Calculated properties

Task: estimate the GGA-PBEsol result for cubic potassium niobate.
Answer: median optical excitation energy 5.069 eV